DFT results

Q: What does r2SCAN give for Co2IrSi3 (No. 123) (at the lattice parameters of Ru2IrSi3)?
A: The calculated Eg is 0.00 eV.

Q: What does r2SCAN give for MnFe2Co3 (P4/mmm) (+2.4% biaxial strain in the (110) plane, other dimensions held)?
A: The net spin moment is 2.34 μB per atom.